First-principles data

| Formula | Space group | Method | E_f [eV atom⁻¹] |
|---|---|---|---|
| Ni3Au3InSn | Pmm2 | MACE-MPA-0 (machine-learned potential) | 0.13 |